First-principles data

According to r2SCAN+rVV10, MnSeTe (P3m1) has a magnetic moment of 1.02 μB per atom. According to PET-OMat-S (machine-learned potential), titanium incorporated on the zinc sublattice in kesterite CZGS (I-4, #82) (1 in every 4 substituted) has a ΔE_sub of -0.13 eV. At the r2SCAN meta-GGA level, NpI3 (P63/m) (remark: not the ground state) shows a V/N of 39.3 Å^3/atom. According to DFT (PBEsol), a (010)-oriented V2Rh3 surface (Immm, #71) (film 3.6 angstroms in thickness) has an E_vac − E_F of 4.52 eV. At the DFT (PBEsol) level, Hf4GaSi (I422, #97) shows a C33 of 245.7 GPa, a C44 of 104.2 GPa, a maximum zone-centre phonon frequency ω_max of the modelled cell of 313.4 cm⁻¹, a ν (Hill average) of 0.246, a longitudinal wave speed c_L in a polycrystal of 4.539 km/s and a shear sound speed (polycrystalline) of 2.635 km/s. According to EAM (force field), the (010) surface of Mo6Ag (Fmmm) (11.0 Å film) has a surface formation energy of 1.91 J m-2. At the PET-MAD-S 1.6 (machine-learned potential) level, Mo substituting for Pd in Pd2B (Pnnm) (1 in 16) shows a ΔE_sub of 1.53 eV. According to LMBJ, Mn substituting for Zn in wurtzite ZnSe (P63mc) (1 in 18) has a total spin magnetic moment of the cell of 5 Bohr magnetons and a highest spin magnetic moment among all atomic sites of 4.239 Bohr magnetons. According to HSE06 hybrid DFT, a (110)-oriented Ta5W surface (P4/mmm, #123) (film 9.2 angstroms in thickness) (remark: doubtful: it includes the strain energy of another functional's geometry) has a surface formation energy of 2.70 J m-2. At the HSE06 hybrid DFT level, La2Sc2HfZrPt4 (C222, #21) shows a formation enthalpy of -1.08 eV/atom. At the DFT (PBEsol) level, a (110)-cut slab of Sr2CaMg3 (film thickness ~9 Å, plane indexed on the ordered lattice) shows an E_vac − E_F of 2.98 eV. At the r2SCAN meta-GGA level, SrLa2Cu3Ag3 (P-62m, #189) shows an average DOS within approximately ±0.4 eV of the Fermi level of 0.602 states/eV per atom and a mixing energy relative to SrLa2Cu6 and SrLa2Ag6 in the P6/mmm structure of 20.88 meV/atom. According to SevenNet-l3i5 (machine-learned potential), Ta2Nb2Ru (I4/mmm, #139) has a K_0 of 225 GPa. According to PET-OMat-S (machine-learned potential), Cs2TaBr6 (P-3m1, #164) has a formation enthalpy of -1.48 eV/atom. According to WC, a (110)-oriented Zr3Ti2Ag surface (P4/mmm, #123) (film 10.8 angstroms in thickness) has an average DOS within approximately ±0.2 eV of the Fermi level of 1.455 states/eV per atom. At the DFT-LDA level, Ag substituting for Ti in HfTiB4 (I-4m2) (1 in 9) (remark: doubtful: it includes the strain energy of another functional's geometry) shows a ΔE_sub of 6.72 eV. According to r2SCAN meta-GGA, a (11-20)-oriented Sc2GeTe surface (R3m, #160) (film 7.9 angstroms in thickness) has an average DOS within approximately ±0.2 eV of the Fermi level of 0.228 states/eV per atom. According to TM, Cu3In (P63/mmc, #194) has an average DOS within approximately ±0.4 eV of the Fermi level of 0.313 states/eV per atom. At the r2SCAN+D3(BJ) level, a (100)-oriented Ta4Ru surface (I4/m, #87) (film 3.6 angstroms in thickness) shows a surface formation energy of 3.34 J m-2. At the PBEsol+DMFT level, Fe6CoSi (P4/mmm, #123) shows a long-time d-shell moment in the paramagnet (maximum over sites) of 2.106 Bohr magnetons and a largest instantaneous d-shell magnetic moment of 2.462 Bohr magnetons. According to r2SCAN meta-GGA, germanium incorporated on the antimony sublattice (site 4 of 7) in InGa5AlSb7 (Cm, #8) (1 in every 21 substituted) has a cell length a of 7.549 Å, a b lattice parameter of 4.359 Å, a unit-cell parameter c of 25.14 Å, an average distance from the impurity site to the 4 nearest atoms of 2.512 Å and a volume change per atom of -1.220 %. At the r2SCAN+rVV10 level, ZrCd (P4/nmm, #129) shows an average DOS within approximately ±0.2 eV of the Fermi level of 0.681 states/eV per atom and an average Fermi velocity of 4.059 10⁵ m/s. At the vdW-DF-cx level, the (10-10) surface of CaLa2Ag6 (P6/mmm) (14.3 Å film) (remark: doubtful: it includes the strain energy of another functional's geometry) shows a surface formation energy of 1.27 J m-2. According to r2SCAN meta-GGA, a neutral missing fluorine atom in Rb2TeO2F4 (I4/m, #87) (simulation box of 36 atoms) has a mean outward relaxation of the nearest neighbours around the defect of -0.181 Å and a largest displacement of a host atom of 0.183 Å.